First-principles data

compound, case, method, remark, shift of the vacuum level from the unmodified surface (against the potential deep in the slab) [eV]
"initially bare α-Al2O3(1-102), after adsorbing 0.8 HF per nm²", 1.22 nm² cell, HSE06//r2SCAN+rVV10, -, 0.30
initially clean wurtzite ZnO(10-10) surface after adsorption of 3.0 HCl molecules per nm², 1.34 nm² cell, RPBE//r2SCAN+rVV10, -, 0.48
"(001) surface of hydroxylated monoclinic ZrO₂, 7.5 bridging OH groups per nm², following adsorption of 0.9 HCl per nm²", 1.07 nm² cell, RPBE//r2SCAN+rVV10, -, 0.09
"reconstructed α-cristobalite SiO₂(101) with NH₂, after adsorbing 3.7 HF per nm²", 1.63 nm² cell, RPBE//r2SCAN+rVV10, "the surface is metastable, as it has a lower form", 0.36
"GaN (0001) face bearing NH₃ on one in four first-layer Ga atoms and NH₂ on all the others, once it has adsorbed 3.8 HCl/nm²", 1.05 nm² cell, rev-vdW-DF2//r2SCAN+rVV10, "a rebuilt layer, which a real surface needn't reach; the polar slab has an unscreened field", 1.29
"HF-adsorbed fluorinated m-HfO₂(-111) (rearranged, with surface F, 4.6 HF/nm²)", 1.31 nm² cell, HSE06//r2SCAN+rVV10, "a rebuilt layer, which a real surface needn't reach", -1.16
"partially Br-substituted Ge(111):H (one H per top Ge atom, 4.8 H nm⁻² exchanged for Br)", 1.25 nm² cell, RPBE//r2SCAN+rVV10, r2SCAN+rVV10 missed its lab check on level shifts, 1.03
"Cl/Si(111), coverage 10.4 Cl nm⁻², adsorbed on the clean 2×2 adatom/rest-atom reconstruction", 1.53 nm² cell, HSE06//r2SCAN+rVV10, "a rebuilt layer, which a real surface needn't reach; r2SCAN+rVV10 missed its lab check on level shifts", 1.14
"Cl adsorbed on clean diamond C(100)-2×1 with unbuckled dimers, 2.0 atoms/nm²", 1.01 nm² cell, rev-vdW-DF2//r2SCAN+rVV10, r2SCAN+rVV10 missed its lab check on level shifts; r2SCAN+rVV10's magnetism here may be an artefact, 0.02
rutile-type GeO₂(110) slab with 1.9 HBr per nm² adsorbed on its originally bare surface, 1.07 nm² cell, r2SCAN+rVV10, sensitive to the slab's thickness, -0.24
"I-covered InP(110) at a coverage of 5.4 I atoms/nm², starting from the clean surface", 1.47 nm² cell, HSE06//r2SCAN+rVV10, "a rebuilt layer, which a real surface needn't reach; r2SCAN+rVV10 missed its lab check on level shifts", 1.11
"fluorinated anatase TiO2(101), with 5.2 terminal F and 5.2 bridging F per nm², after adsorbing 1.7 HF per nm²", 1.16 nm² cell, r2SCAN+rVV10, "a rebuilt layer, which a real surface needn't reach", -0.85